Ti vacancy in a stack of monoclinic HfO2(001) between Ti3AlC(001) electrodes, 4.1 Å inside the electrode from interface 1, at a site bonded to 4 Al + 2 C, 7.5×10¹³ per cm² | LAK (remark: one site in one model; far spins add noise; not checked against measurements) | formation energy at the electrode's Fermi level (against hcp Ti) 2.98 eV
Al on Hf's site in a stack of monoclinic HfO2(010) between TiN(001) electrodes, 3.3 Å from the electrode's outer plane at interface 1, in the monoclinic HfO2, at a site bonded to 7 O, 9.4×10¹³ per cm² | HSE06 (remark: one site in one model; a hybrid's energy for a metal is a doubtful reference; not checked against measurements) | formation energy at the electrode's Fermi level (against fcc Al and hcp Hf) 1.24 eV
H_O in W(001)/o-Hf0.5Zr0.5O2/W(001), 1.9 Å from the electrode's outer plane at interface 1, at a site bonded to 2 Hf + 1 W, 7.5×10¹³ per cm² | GGA-PBEsol (remark: one site in one model; not checked against measurements) | formation energy at the electrode's Fermi level (against H2 molecules and O2 molecules) 4.18 eV
Al_Ti in TiN(111)/o-Hf0.5Zr0.5O2/TiN(111) (O excess of 5.6 nm⁻²), in the electrode's outer plane at interface 1, at a site bonded to 3 N + 3 O, 6.3×10¹³ per cm² | HSE06 (remark: one site in one model; run without spin; a hybrid's energy for a metal is a doubtful reference; not checked against measurements) | formation energy at the electrode's Fermi level (against fcc Al and hcp Ti) 1.29 eV
H_O in an amorphous-SiO2 stack between TiN(001) electrodes carrying 1.7×10¹⁴ additional O per cm², 2.0 Å from the electrode's outer plane at interface 1, at a site bonded to 2 Si + 1 Ti, 8.6×10¹³ per cm² | HSE06 (remark: one site in one model; not checked against measurements) | formation energy at the electrode's Fermi level (against H2 molecules and O2 molecules) 5.07 eV
interstitial C in a stack with an a-HfO2 dielectric and Ru(0001) top and bottom electrodes, 1.0 Å from the electrode's outer plane at interface 1, 10.5×10¹³ per cm² | LAK (remark: one site in one model; not checked against measurements) | formation energy at the electrode's Fermi level (against graphite) 0.45 eV
V_O in an a-Al2O3 stack with W(110) electrodes on both sides and 6.2 excess O/nm², 7.5 Å from the electrode's outer plane at interface 1, in the amorphous Al2O3, at a site bonded to 3 Al, 8.8×10¹³ per cm² | r²SCAN (remark: one site in one model; includes a wider rearrangement of the stack; a lone defect's would differ; not checked against measurements) | formation energy at the electrode's Fermi level (against O2 molecules) 5.75 eV | scavenging energy to move this site's O into the electrode (negative if favourable) (between the electrode's inner atoms) 6.13 eV | energy to move this site's O to the nearer interface (negative if favourable) 1.34 eV
O vacancy (V_O) in an MIM stack of amorphous Al2O3 with Mo(110) electrodes, 2.5 Å from the electrode's outer plane at interface 2, at a site bonded to 2 Al + 1 Mo, 8.9×10¹³ per cm² | HSE06 (remark: one site in one model; not checked against measurements) | formation energy at the electrode's Fermi level (against O2 molecules) 5.33 eV | scavenging energy to move this site's O into the electrode (negative if favourable) (between the electrode's inner atoms) 4.92 eV | energy to move this site's O to the nearer interface (negative if favourable) 1.61 eV
La on Zr's site in a stack of monoclinic ZrO2(010) between TiN(001) electrodes, 10.7 Å from the electrode's outer plane at interface 2, in the monoclinic ZrO2, at a site bonded to 7 O, 9.2×10¹³ per cm² | HSE06 (remark: one site in one model; includes a wider rearrangement of the stack; a hybrid's energy for a metal is a doubtful reference; not checked against measurements) | formation energy at the electrode's Fermi level (against double hcp La and hcp Zr) 0.24 eV
interstitial O in a stack of monoclinic HfO2(010) between Mo(110) electrodes with 5.6 more O per nm², 10.1 Å from the electrode's outer plane at interface 1, in the monoclinic HfO2, 9.4×10¹³ per cm² | HSE06 (remark: one site in one model; the defect moves or rebonds away from this site; includes a wider rearrangement of the stack; a lone defect's would differ; only one void was searched; not checked against measurements) | formation energy at the electrode's Fermi level (against O2 molecules) -1.32 eV
C-substituted O site in an a-HfO2 layer stack contacted by TaN(001) electrodes, 2.1 Å from the electrode's outer plane at interface 1, at a site bonded to 3 Hf + 1 Ta, 8.0×10¹³ per cm² | HSE06 (remark: one site in one model; not checked against measurements) | formation energy at the electrode's Fermi level (against graphite and O2 molecules) 4.93 eV
La replacing Si in the W(110) / a-SiO2 / W(110) stack with 1.8 O atoms per nm² in excess, 3.0 Å from the electrode's outer plane at interface 1, at a site bonded to 4 O, 8.8×10¹³ per cm² | GGA-PBEsol (remark: one site in one model; the defect moves or rebonds away from this site; includes another atom's leaving its site; not checked against measurements) | formation energy at the electrode's Fermi level (against double hcp La and Si) -3.22 eV
a Ti vacancy in a stack of amorphous HfO2 and amorphous SiO2 between TiN(001) electrodes with 1.7 more O per nm², in the electrode's outer plane at interface 1 (with the amorphous HfO2), at a site bonded to 5 N + 1 O, 8.6×10¹³ per cm² | LAK (remark: one site in one model; not checked against measurements) | formation energy at the electrode's Fermi level (against hcp Ti) 3.22 eV
interstitial O in a heterostructure of monoclinic HfO2(001) between TaC(001) electrodes, 2.6 Å from the electrode's outer plane at interface 1, 7.5×10¹³ per cm² | r²SCAN (remark: one site in one model; the defect moves or rebonds away from this site; includes a wider rearrangement of the stack; not checked against measurements) | formation energy at the electrode's Fermi level (against O2 molecules) -3.99 eV
C substituting for O in a stack of amorphous HfO2 sandwiched between W(110) electrodes, with 6.2 nm⁻² of excess O, 1.0 Å from the electrode's outer plane at interface 1, at a site bonded to 1 Hf + 2 W, 8.8×10¹³ per cm² | GGA-PBEsol (remark: one site in one model; not checked against measurements) | formation energy at the electrode's Fermi level (against graphite and O2 molecules) 4.13 eV
V_O in a monoclinic-HfO2(010) stack between Pt(111) electrodes, 2.1 Å from the electrode's outer plane at interface 2, at a site bonded to 3 Hf + 1 Pt, 9.4×10¹³ per cm² | HSE06 (remark: one site in one model; run without spin; not checked against measurements) | formation energy at the electrode's Fermi level (against O2 molecules) 2.41 eV | scavenging energy to move this site's O into the electrode (negative if favourable) (between the electrode's inner atoms) 3.57 eV | energy to move this site's O to the nearer interface (negative if favourable) 0.00 eV